Q: What does RPBE give for a Fe-for-Ti substitution (Fe_Ti) in rocksalt NTi (space group Fm-3m) (remark: not checked against measurements)?
A: The elastic dipole P, with Pij = P δij (positive for expansion of the host) is -0.3 eV.

Q: What does a collision-limit estimate on CCSD(T)//PBE0-D3(BJ) give for the gas-phase reaction SiEt → Si + Et (remark: not checked against measurements)?
A: The log10(k∞,max/s⁻¹) at 200 °C is -12.6, the log10(k∞,max/s⁻¹) at 300 °C is -7.5 and the log10(k∞,max/s⁻¹) at 400 °C is -3.9.

Q: What does PBEsol on r²SCAN geometries give for the recoil ejection of SiH from the surface of hydrogen-terminated silicon (110) surface with one H on each topmost atom (recoil group: whole SiH, direction: outward normal, Si-Si bonds to surface: 3, depth of group's Si below highest atom: 1.22 Å, cell: 1.25 nm², temperature: 0 K) (remark: the same calculation in r2SCAN missed its lab check on differences between elements' cohesive energies)?
A: The energy required to fully detach neutral SiH without re-optimisation of either fragment is 7.33 eV.

Task: estimate the RPBE on r²SCAN geometries result for one impact of a neutral 5 eV F atom on pristine ruthenium (0001) surface (arriving at 90° to the surface plane, directed at a point 0.1 Å from the highest ruthenium atom, line of approach 0.10 Å from top Ru and 1.48 Å from Ru 2.0 Å down from the top, target at 0 K, as the force on the impinging particle reaches its maximum) (remark: not checked against measurements; one trajectory, not a mean).
Answer: P.E. w.r.t. the resting slab and a non-interacting projectile 4.33 eV

Task: estimate the DFT (r2SCAN) result for the C40 NbSi2(0001) / 4 atomic planes of hcp Ru(0001) / C40 NbSi2(0001) junction (bottom → top, 1:3:1 surface cells, ε_max = 1.6%, close-packed rows ∥) (remark: an idealized interface).
Answer: net Bader charge per unit area of the lower NbSi2 4.4 e/nm², net Bader charge per unit area of the Ru -8.7 e/nm² and Bader-partitioned net charge per unit area of the upper NbSi2 4.4 e/nm²

Task: estimate the LC-ωPBE-D3(BJ)/SMD//B3LYP-D4 with no outer waters result for [Bi(NH3)2(H2O)6]3+ + NH3 = [Bi(NH3)3(H2O)3]3+ + 3 H2O (aqueous) (remark: the same calculation in ωB97M-V/SMD missed its lab check; the method's mean absolute error on like measurements is 8.8 log units).
Answer: log₁₀ K_bind (25 °C) 7.6

Task: estimate the HSE06+rVV10 on r²SCAN+rVV10 geometries result for single Pt atom on Se-deficient freestanding monolayer GaSe, one Se atom removed from the top surface (remark: not checked against measurements; the path crosses beside the opening; a trap on the path costs more to leave; from below, a trap on the path costs more to leave).
Answer: out-of-plane diffusion barrier across the sheet from the top side, from the landing site 3.06 eV and out-of-plane diffusion barrier across the sheet from the bottom side, from the landing site 0.33 eV

Q: What does hybrid DFT (HSE06) give for a carbon–silicon divacancy (V_C–V_Si) in zincblende CSi (3C polytype, charge 0, spin 1, about C3v symmetry, nucleus: Si with 4 C at 1.88 to 1.89 Å, 4.67 Å from the atom with the most spin, mean of 6 alike) (remark: the isotropic part lacks core polarization)?
A: The smallest-magnitude principal value of the ²⁹Si hyperfine tensor is -1.28 MHz, the ²⁹Si A-tensor principal component of second-largest magnitude is -1.35 MHz and the largest-magnitude principal component of A(²⁹Si) is -2.66 MHz.

Task: estimate the optB88-vdW//rev-vdW-DF2 result for CH3NC(CH2)NCH3 adsorbed on Si-terminated CoSi2(111) precovered with 5.4 Cl per nm² (simulation cell of 1.12 nm² in the surface plane) (remark: the same calculation in rev-vdW-DF2 missed its lab check on clean surfaces; the surface itself rearranges; the layer has a lower arrangement that the search missed).
Answer: formation energy (gas-phase references: CH4, NH3, H2) 2.75 eV and E_ads − E_ads(clean surface), positive if weaker -0.74 eV

Task: estimate the ωB97M-V/SMD//B3LYP-D4 result for the aqueous-phase oxidation of SiH(GeH3)(OH)-GeH3 (a model cluster for SiGe) with H2O2 at the Si-Ge bond (stepwise oxidation mechanism, 3 additional explicit waters, etchant concentration 1 mol/L) (remark: this method missed its lab check; in ωB97M-V/SMD it lies below a neighboring minimum, so is no barrier from that side).
Answer: ΔG_TS1 referenced to the separate reactants (Si–O bond making and H transfer, T = 25 °C) 73.2 kJ/mol and Gibbs energy ΔG of transition state 2 (transfer of hydrogen) relative to the infinitely separated reactants at 25 °C 73.6 kJ/mol

Task: estimate the r²SCAN+rVV10 result for the reaction N-H* + HfCl4 → N-HfCl3* + HCl on θ-TaN(0001), with a full layer of NH in the places of the next N (lateral cell area: 0.89 nm²) (remark: not checked against measurements; its electronic state is in doubt).
Answer: reaction energy to the adsorbed products, relative to the separated reactants -1.60 eV, reaction energy to the fully separated products, referenced to the separated reactants -1.14 eV and reaction energy for desorption of the gaseous product 0.46 eV

Task: estimate the scalar-relativistic MP2 result for the isolated neutral Mg–Fe diatomic system (lowest-energy state found, with respect to the isolated atoms) (remark: not checked against measurements).
Answer: potential energy of interaction with the atoms 0.15 Å apart 10629.5 eV, potential energy of interaction with the atoms 0.2 Å apart 6055.8 eV, potential energy of interaction with the atoms 0.25 Å apart 3830.1 eV, potential energy of interaction with the atoms 0.3 Å apart 2584.0 eV, potential energy of interaction with the atoms 0.35 Å apart 1740.3 eV and potential energy of interaction with the atoms 0.4 Å apart 1201.4 eV

Q: What does DFT (PBEsol) give for a kink in the A step (close-packed, with a square microfacet) on the (111) surface of Cu (space group Fm-3m) (unreconstructed, from the vicinal (15 13 23) surface with kinks 11.4 Å apart and terraces 8.3 Å wide, mean over the Cu atoms with 10 neighbours within 3.03 Å)?
A: The z − z_bulk (z along the outward normal of the vicinal surface) is 0.05 Å, the mean bond strain with respect to the bulk crystal is 0.0 % and the centre of the occupied d band (εd − EF) is -2.67 eV.

Q: What does DFT (LDA) give for vacancy-compensated N-doped tetragonal HfO2 (P42/nmc), with N on 9.38% of anion sites and vacancies on 4.69% of O sites (unstrained Hf32O55N6 supercell) (remark: not checked against measurements; the cell is held, and may deform if free)?
A: The direction-averaged optical permittivity is 5.53.

Q: What does ωB97M-V//ωB97X-D3(BJ) give for gaseous PbI2 (name: lead diiodide) (remark: not checked against measurements)?
A: The IE_v is 8.90 eV, the adiabatic ionization potential with rearrangement of the cation is 8.62 eV and the adiabatic electron affinity is 2.02 eV.

Q: What does DFT (r2SCAN) give for interstitial Fe (Fe_i) in monoclinic B4C (space group Cm) (remark: this charge state isn't settled)?
A: The nearest-neighbor Fe-B distance (charge state +2) is 2.02 Å.

Q: What does RPBE give for the hcp Ru(0001) / 7.1 Cl atoms per nm² / fcc Rh(111) junction (layers bottom-up, max. strain 0.3%, close-packed directions parallel) (remark: the same calculation in r2SCAN missed its lab check; an idealized interface)?
A: The lowest work of separation over all cuts is 0.62 J m⁻².

Task: estimate the DFT (r2SCAN) result for an In atom (bonded to 5 O; 2.65 Å from the defect) at an O vacancy (charge +2; the missing O was bonded to 1 In and 2 Ga; nearest metals Ga at 2.2 Å, In at 2.6 Å, Ga at 3.0 Å, Zn at 3.4 Å and In at 3.5 Å) in amorphous phase of In-Ga-Zn-O with 1:3:2 cation stoichiometry (remark: such values missed their lab check, which had only other elements; a learned potential made the glass; includes a lasting rearrangement of the glass).
Answer: ¹¹⁵In quadrupole coupling C_Q (eQV_zz/h) 437 MHz and ηQ 0.11

Task: estimate the r²SCAN-D4/SMD//B3LYP-D4 result for the reaction in water of the H2F3⁻ anion with the silicon nitride model compound Si(NH2)2F-NHSiH3 to break the Si–N bond (3 additional explicit H₂O, etchant at 1 mol L⁻¹, associative reaction path) (remark: this method missed its lab check).
Answer: complexation free energy at 25 °C (reactant complex minus separated reactants) 3.0 kJ/mol, ΔG_TS1 relative to the sum of the isolated reactants (Si–F bond making, T = 25 °C) 24.7 kJ/mol, G_rel of the 1st intermediate (adduct, T = 25 °C, referenced to separated reactants) -46.9 kJ/mol, Gibbs energy ΔG of transition state 2 (transfer of hydrogen) relative to the infinitely separated reactants at 25 °C -39.4 kJ/mol, G_rel of intermediate 2 (adduct, 25 °C, reference: reactants at infinite separation) -53.5 kJ/mol and G(TS3, Si-O forming) − G(separated reactants) at 25 °C -25.5 kJ/mol

Task: estimate the DFT (r2SCAN) result for a Ga atom (bonded to 4 O; 3.15 Å from the defect) at interstitial H (charge -1; as H on metal; nearest metals Zn at 1.8 Å, In at 2.0 Å, Ga at 2.8 Å, Ga at 3.1 Å and In at 3.2 Å) in non-crystalline InGaZnO4 (remark: such values missed their lab check; a learned potential made the glass; usually not the lowest form at this charge).
Answer: NQCC C_Q for Ga-71 8.1 MHz and ηQ 0.46

Task: estimate the LAK on r²SCAN geometries result for an In atom (bonded to 5 O; to 6 O without the defect; 2.37 Å from the defect) at an O vacancy holding one H (charge +1; as H on metal; the missing O was bonded to 3 In and 1 Ga; nearest metals Ga at 1.8 Å, In at 2.4 Å, In at 2.5 Å, In at 2.5 Å and Ga at 3.6 Å) in amorphous phase of In-Ga-Zn-O with 2:1:2 cation stoichiometry (remark: such values missed their lab check, which had only other elements; a learned potential made the glass).
Answer: ¹¹⁵In quadrupole coupling C_Q (eQV_zz/h) 112 MHz

Task: estimate the RPBE//rev-vdW-DF2 result for the surface reaction CHOH_ads → CH_ads + OH_ads on C54 TiSi2(111), Si termination (remark: not checked against measurements).
Answer: reaction energy with each species adsorbed separately -1.47 eV

Q: What does HSE06-D3(BJ)//r²SCAN+rVV10 with a ωB97M-V cluster correction give for the reaction N-SiH(NMe2)2* + NH2 → N-Si(NMe2)2* + NH3 (hydrogen abstraction by a radical; following N-H* + SiH(NMe2)3 → N-SiH(NMe2)2* + HNMe2; the grafted Si is bonded to one NH of the surface) on (0001) face of β-Si3N4 bearing 6.0 NH2 and 6.0 NH per 100 Å² (periodic cell with a 1.50 nm² cross section) (remark: not checked against measurements)?
A: The E_rxn (non-interacting reactants to non-interacting products) is -0.60 eV, the E(adsorbed products before desorption) − E(separated reactants) is -0.86 eV and the ΔE for desorption of the volatile product is 0.26 eV.

Task: estimate the DD-r²SCAN result for interstitial Ni (Ni_i) in diamond-cubic Ge (space group Fd-3m) (lowest-energy structure taken separately for each charge).
Answer: algebraically smallest eigenvalue of Pij, the elastic dipole tensor, in the 0 charge state (positive if the crystal expands) 2.3 eV, second-largest principal component of the elastic dipole tensor for charge state 0 (positive if the defect expands the lattice) 2.3 eV and P1 in the 0 charge state (elastic dipole principal values ordered P1 ≥ P2 ≥ P3, positive for dilatation of the crystal) 5.3 eV

Q: What does ωB97M-V//ωB97X-D3(BJ) give for the gas-phase abstraction MoH2Cp2 + OH → MoHCp2 + H2O (remark: this method missed its lab check on transition metals' reaction enthalpies)?
A: The 298 K reaction enthalpy is -213.0 kJ/mol, the Gibbs free energy change for the reaction at 100 °C and 1 bar is -218.6 kJ/mol, the Gibbs free energy change for the reaction at 200 °C and 1 bar is -219.7 kJ/mol, the Gibbs free energy change for the reaction at 300 °C and 1 bar is -220.8 kJ/mol and the Gibbs free energy change for the reaction at 400 °C and 1 bar is -221.7 kJ/mol.

Q: What does transition-state theory on HSE06-D3(BJ)//r²SCAN+rVV10 give for MoOF4 adsorbed on hydroxylated monoclinic ZrO2(-111), with 4.5 bridging OH per nm² (1.33 nm² cell, gas at 10 Pa) (remark: not checked against measurements; includes a rearrangement of the surface)?
A: The log10(θ) at adsorption-desorption equilibrium for the intact molecule, 250 °C, reactions ignored is 0.0.

Q: What does ωB97M-V//r²SCAN+rVV10 give for the reaction (O)2Al(OiPr)* + H2O → (O)2Al(OH)* + iPrOH (co-reactant's ligand exchange; following O-H* + AlMe2(OiPr) → O-AlMe(OiPr)* + CH4 and then O-H* + O-AlMe(OiPr)* → (O)2Al(OiPr)* + CH4; the grafted Al is bonded to one Al, two O and one OH of the surface) on hydroxylated α-Al2O3(0001) with 15.3 bridging OH/nm² (1.37 nm² slab cell) (remark: not checked against measurements)?
A: The precursor-state adsorption energy before reaction (negative = bound) is -0.74 eV, the reaction energy with both reactants and products at infinite separation is 0.18 eV, the energy of reaction from isolated reactants to adsorbed products, before any product desorbs is -0.56 eV and the energy cost of desorbing the gaseous product from the surface is 0.74 eV.

Q: What does transition-state theory on r²SCAN+rVV10 (no better than guessing on published processes) give for the initial uptake of tetraisopropoxohafnium after the inhibitor bis(dimethylamino)dimethylsilane (100 Pa; a full layer wherever it stays) on clean copper (111) versus OH-terminated amorphous SiO2 (4.1 OH/nm²) (precursor gas at 10 Pa) (remark: this method missed its lab check on sticking probabilities; first steps on ideal surfaces, not a film's selectivity; one patch of a glass that a learned potential made; the slab has a lower form; this approach missed its lab check on selectivity; uptake on Cu(111) may be too high; uptake on SiO2 may be too high)?
A: The orders of magnitude by which uptake on Cu(111) is faster than on SiO2 at 150 °C is 6.7, the orders of magnitude by which uptake on Cu(111) is faster than on SiO2 at 250 °C is 7.1 and the orders of magnitude by which uptake on Cu(111) is faster than on SiO2 at 350 °C is 7.3.

Task: estimate the HSE06+rVV10 on r²SCAN+rVV10 geometries result for one Ta atom on freestanding single-layer h-BN with an isolated B monovacancy (remark: not checked against measurements; assumes that the spin changes freely; leaving the opening costs more).
Answer: barrier to cross the sheet from its landing position 1.21 eV

Q: What does DFT (r2SCAN) give for a Ga atom (bonded to 5 O; 3.50 Å from the defect) at interstitial H (charge -1; as H on metal; nearest metals Ga at 1.6 Å, Zn at 1.8 Å, Zn at 2.8 Å, Ga at 2.9 Å and Ga at 2.9 Å) in amorphous oxide of Ga and Zn in the atomic ratio 1:2 (remark: such values missed their lab check; a learned potential made the glass; usually not the lowest form at this charge; the sign means little, as η is near 1)?
A: The NQCC C_Q for Ga-71 is -20.4 MHz and the ηQ is 0.99.

Task: estimate the hybrid DFT (HSE06) result for an Ir-for-In substitution (Ir_In) in bixbyite In2O3 (lowest-energy structure taken separately for each charge) (remark: not checked against measurements).
Answer: donor level (+/0) above Ev 2.13 eV, pressure coefficient of the (+1/0) charge transition level with respect to the valence band edge -1 meV/GPa and ∂(E_CBM − ε(+1/0))/∂P 38 meV/GPa

Task: estimate the rev-vdW-DF2 result for the reaction IrCp(CO)* → Ir(Cp)* + CO* on Ir(111).
Answer: length of the breaking Ir-C bond in the transition state 2.47 Å, magnitude of the TS imaginary frequency with the slab atoms held fixed 95 1/cm, net Bader charge of the adsorbate at the transition state 0.16 e and zero-point energy correction to the forward activation energy -0.01 eV